Simulation summary

Formula & System & Functional & Remark & Result \\
\hline
substitutional Na on the Ti site in amorphous TiSi & average over sites & PBEsol on r2SCAN geometries & not checked against measurements; a learned potential made the glass; sites were chosen for an easy hop of the host's atom & dopant–vacancy pair binding energy, adjacent Ti vacancy, positive if attractive 0.31 eV \\
substitutional Ir on the Ti site in amorphous Ru50Ti50 & average over sites & PBEsol on r2SCAN geometries & not checked against measurements; a learned potential made the glass; only 1 site gave a value; sites were chosen for an easy hop of the host's atom & dopant–vacancy pair binding energy, adjacent Ti vacancy, positive if attractive 0.04 eV; migration barrier into a neighboring Ti vacancy 1.48 eV \\
Na on Ti's site in amorphous TiN & mean over sites & RPBE on r2SCAN geometries & not checked against measurements; a learned potential made the glass; some hops differ from the host atom's; sites were chosen for an easy hop of the host's atom & dopant–vacancy pair binding energy, adjacent Ti vacancy, positive if attractive 0.11 eV; relative activation energy for vacancy hopping vs Ti (barrier difference less binding) -0.89 eV \\
substitutional Rh on the Ti site in amorphous Ti47N33O20 & average over sites & RPBE on r2SCAN geometries & not checked against measurements; a learned potential made the glass; some hops don't start from their lowest state; sites were chosen for an easy hop of the host's atom & dopant–vacancy pair binding energy, adjacent Ti vacancy, positive if attractive -0.34 eV; migration barrier into a neighboring Ti vacancy 0.67 eV; relative activation energy for vacancy hopping vs Ti (barrier difference less binding) 0.06 eV \\
substitutional Ag on the Ti site in amorphous Ti47N33O20 & average over sites & PBEsol on r2SCAN geometries & not checked against measurements; a learned potential made the glass; some hops don't start from their lowest state; some hops differ from the host atom's; sites were chosen for an easy hop of the host's atom & dopant–vacancy pair binding energy, adjacent Ti vacancy, positive if attractive 0.13 eV \\
substitutional Rh on the Ti site in amorphous Ti38B25N37 & average over sites & DFT-r2SCAN & not checked against measurements; a learned potential made the glass; some hops differ from the host atom's; sites were chosen for an easy hop of the host's atom & dopant–vacancy pair binding energy, adjacent Ti vacancy, positive if attractive -0.39 eV; relative activation energy for vacancy hopping vs Ti (barrier difference less binding) 0.61 eV \\
substitutional Al on the Ti site in amorphous Ti42Si8N50 & average over sites & RPBE on r2SCAN geometries & not checked against measurements; a learned potential made the glass; some hops differ from the host atom's; sites were chosen for an easy hop of the host's atom & dopant–vacancy pair binding energy, adjacent Ti vacancy, positive if attractive 0.28 eV \\
substitutional Cu on the Ti site in amorphous TiN & average over sites & PBEsol on r2SCAN geometries & not checked against measurements; a learned potential made the glass; sites were chosen for an easy hop of the host's atom & dopant–vacancy pair binding energy, adjacent Ti vacancy, positive if attractive -0.24 eV \\